First-principles data

Task: estimate the r²SCAN result for Zn2(BO3)Br (R-3c, rhombohedral).
Answer: average volume per atom 18.9 Å^3/atom

Task: estimate the r²SCAN result for La2Ni3PtGe4 (P-4m2, tetragonal) (remark: metallic, and in good metals electrons carry most of the heat).
Answer: bulk-to-shear modulus ratio 2.27, speed of longitudinal sound waves 4.73 km/s, transverse sound velocity 2.49 km/s, mean sound velocity v_m 2.78 km/s, Debye temp. 318 K and amorphous limit of the lattice thermal conductivity 0.80 W m-1 K-1